First-principles data

a Bi$_2$S$_2$Se(100) slab (No. 62) (slab: large) was studied in the study of adsorption in HSE06 (starting from r2SCAN+rVV10's structures), where its CO adsorption energy (HSE06) equals -0.02 eV.
Within r2SCAN+U, scaled to measurement, Zn2SnSiN4 (Pc) is found to have a r²SCAN+U emission energy E$_{em}$ of Mn²⁺ of 2.22 eV.
Within r2SCAN+rVV10, Er$_4$PdTe$_3$ (No. 65) is found to have a volume per atom of 27 A^3/atom.
AlFe$_{14}$V (No. 65) was studied in DFT (r2SCAN), where its theoretical density equals 7.49 g/cm³, its energy relative to the most stable decomposition products equals 16 meV/atom, its cohesive energy of the solid equals 4.67 eV/atom and its total DOS at the Fermi energy equals 0.54 per eV per atom.
AgBHg$_2$S$_4$ (No. 31) was studied in hybrid DFT (HSE06), where its theoretical E$_g$ equals 1.7 eV.
Within DFT (r2SCAN), C$_5$NSc$_{12}$ (No. 12) is found to have an elongation of the crystal's equilibrium form of 1, an equilibrium morphology flatness of 1.25, a percentage of total facet area from the dominant form in the equilibrium morphology of 34 %, a weighted surface energy of the Wulff shape of 1.339 J m-2, an energy of formation for a particle 5 nanometres in size of -0.515 eV/atom and a sphericity of the Wulff shape of 0.89.
Ba$_3$O$_9$Ta$_2$Zn (No. 164) was studied in DFT (r2SCAN), where its area fraction of {0001} facets in the Wulff shape equals 5 %.
MgPrSi$_2$ (No. 141) was studied in DFT (r2SCAN), where its E$_f$ equals -0.6 eV/atom.
Within DFT (r2SCAN), a MoSi$_2$Zr$_2$(201) slab (No. 127) is found to have a work function of 4.3 eV.
Within DFT (r2SCAN), Sc32NiSb31 (Im-3m) is found to have a theoretical E$_g$ of 0.0 eV.
KO$_7$P$_2$Y (No. 11) was studied in DFT (r2SCAN), where its E$_f$ equals -2.9 eV/atom.
The (110) surface of LiLaPd2 (Pmmn) was studied in DFT (r2SCAN), where its work function equals 3.2 eV.
Mn(NO3)2 (Pa-3) was studied in hybrid DFT (HSE06), where its theoretical smallest direct gap equals 4.36 eV.
Within DFT (r2SCAN), C14 Os$_2$Zr is found to have a G of 97 GPa and a Young's modulus of 262 GPa.
Within r2SCAN, against HSE06's band edges, Al$_{\mathrm{Si}}$ in O$_2$Si (No. 72) is found to have an acceptor charge transition level referenced to the VBM of 2.50 eV, a deepest defect level measured from the nearest band edge of 2.50 eV, a defect PL peak position of 3.71 eV and a classical capture barrier height in the configuration coordinate diagram of 2.45 eV.
Within r2SCAN+rVV10, As$_{16}$Cd$_4$In$_7$NiSn$_4$ (No. 82) is found to have a theoretical density of 5.67 g/cm³, an energy relative to the most stable decomposition products of 48 meV/atom, a cohesive energy of the solid of 3.08 eV/atom and a total DOS at the Fermi energy of 0.05 per eV per atom.
Ge$_4$Rh$_7$Y$_3$ (No. 12) was studied in DFT (r2SCAN), where its theoretical density equals 9.00 g/cm³, its energy relative to the most stable decomposition products equals -12 meV/atom, its cohesive energy of the solid equals 5.63 eV/atom and its total DOS at the Fermi energy equals 0.40 per eV per atom.
Within DFT (r2SCAN), C$_3$Sc$_6$Se$_2$ (No. 12) is found to have a bulk modulus K of 102 GPa.
Within r2SCAN+rVV10, CsPt$_2$Te$_3$ (No. 166) is found to have a volume per atom of 32 A^3/atom.
AsOPrZn (No. 129) was studied in the study of doping limits (r2SCAN+rVV10, against HSE06's band edges), where its n-type doping limit (E$_{CBM}$ − E$_F$) equals 0.39 eV and its p-type dopability limit above the valence band edge equals -0.76 eV.
Within r2SCAN+D4, SiTe (No. 36) is found to have a magnetic moment of 0.0 μB per atom.
Within DFT (r2SCAN), InIrZn (No. 131) is found to have a theoretical density of 10.75 g/cm³, a cohesive energy of the solid of 3.96 eV/atom and a total DOS at the Fermi energy of 0.278 per eV per atom.
AcIPt (No. 164) was studied in derived from a search for surface states (r2SCAN), where its bulk bandgap retention at the surface with a semilocal functional equals 100 %.
Ag$_2$HgS$_2$SnTe$_2$ (No. 5) was studied in a search for surface states (r2SCAN+rVV10) (remark: a narrow gap among heavy atoms, without spin-orbit coupling), where its theoretical extension of empty surface states into the gap from the conduction band edge equals 0.00 eV, its theoretical extension of filled surface states into the gap from the valence band edge equals 0.00 eV and its theoretical total in-gap energy width of surface states equals 0.00 eV.
As$_2$ScZr (No. 141) was studied in DFT (r2SCAN), where its G equals 68 GPa and its Young's modulus equals 169 GPa.
Cu$_2$ErScTe$_4$ (No. 156) was studied in r2SCAN+rVV10 (remark: 4f moments left out), where its magnetic moment equals 0.0 μB per atom.
Sc2Te5O13 (P-1) was studied in HSE06+D3, where its theoretical E$_g$ equals 4.1 eV.
Within DFT (r2SCAN), Hf$_2$KN$_3$ (No. 63) is found to have a volume per atom of 16 A^3/atom.
a F$_8$MnRb$_2$(011) slab (No. 62) was studied in r2SCAN+rVV10 (remark: the crystal distorts in a learned potential), where its E$_{vac}$ − E$_{VBM}$ (semilocal DFT) equals 7.35 eV and its χ (semilocal DFT) equals 6.67 eV.
CuSc$_5$Se$_4$ (No. 87) was studied in r2SCAN+rVV10, where its volume per atom equals 20 A^3/atom.
Within r2SCAN+rVV10, SiTe$_5$Y$_5$ (No. 12) is found to have a G of 35 GPa and a Young's modulus of 87 GPa.
Within DFT (r2SCAN), N2SeS2O2 (C2/c) is found to have a r2SCAN-calculated ε$_{inf}$ of 3.88.